Q: What does DFT (r2SCAN) give for HfZrSnN [P-6m2]?
A: The unit-cell parameter a is 3.280 angstrom, the lattice parameter c is 14.58 angstrom, the crystallographic density Dx is 9.839 g cm⁻³ and the nearest-neighbor distance averaged over all atoms is 2.456 angstrom.

Q: What does AM05 give for W3NiB4 [Cm] ([100], [010] shear strain component = +5.4%)?
A: The theoretical bandgap is 0.0 eV.

Task: estimate the SevenNet-l3i5 (machine-learned potential) result for Cs5HBr4 [C2/m].
Answer: θD from elastic constants 124.5 K

Q: What does DFT (r2SCAN) give for YCo2SiAs [I4mm] (on the lattice of YCo2SiP)?
A: The lowest zone-centre optic mode frequency (negative when imaginary) is 176.7 cm^-1.

Q: What does PET-MAD-S 1.6 (machine-learned potential) give for AlIn3As4 [R3m] (remark: without LO-TO splitting)?
A: The highest-frequency Γ mode without LO–TO splitting is 363 cm^-1.

Q: What does DFT (r2SCAN) give for CuPt-ordered In2AsSb?
A: The bulk elastic modulus is 49 GPa.

Task: estimate the PET-OMat-S (machine-learned potential) result for TiIr2Al [Fm-3m].
Answer: lowest zone-centre optic mode frequency (negative when imaginary) 98.90 cm^-1

Task: estimate the DFT (r2SCAN) result for TlKTeSe4 [Cm].
Answer: theoretical direct band gap 1.126 eV